Computed values

Calculations on VW8P (Imm2) (no spin) with r2SCAN yield a volume of 15.4 Å^3/atom.

With r2SCAN+U+rVV10, we obtain for Mn3F8 (C2/m, #12) a volume of 13.2 Å^3/atom.

With r2SCAN+rVV10, we obtain for RhNaI4 (P2/c, #13) a volume of 33.1 Å^3/atom.

Calculations on BiBaTeS2 (P2_1, #4) with r2SCAN+rVV10 yield a ΔHf of -1.14 eV atom⁻¹.